Task: estimate the r²SCAN-D4/SMD//B3LYP-D4 with no outer waters result for the reaction [Hg(H$_2$O)$_6$]²⁺ + SO$_4$²⁻ ⇌ [Hg(SO$_4$)(H$_2$O)$_5$] + H$_2$O in aqueous solution (ligand, in any protonation state: sulfate) (remark: the same calculation in ωB97M-V/SMD missed its lab check; the method's mean absolute error on like measurements is 8.8 log units).
Answer: log10 of the binding constant at 25 °C 12.2

Q: What does PBE0-D3(BJ)/SMD//B3LYP-D4 with no outer waters give for the aqueous equilibrium [ZrF6]²⁻ + F⁻ ⇌ [ZrF7]³⁻ (remark: the same calculation in ωB97M-V/SMD missed its lab check; the method's mean absolute error on like measurements is 8.8 log units)?
A: The log10 of the binding constant at 25 °C is -3.7.